r2SCAN+rVV10 run on Ru(0001)-p(2×2)-O (θ = 1/4, hcp sites), surface Ru atom (bonded to 9 Ru, and to N of the adsorbate; 1.2 Å below the adsorbate-free surface's top heavy atom) beside intact adsorbed MeNH2, surface coverage 0.99 nm⁻² finished: shortest Ru–Ru bond length = 2.59 Å, largest bond length d(Ru–Ru) = 2.72 Å, Ru(surface)-N(adsorbate) bond distance = 2.21 Å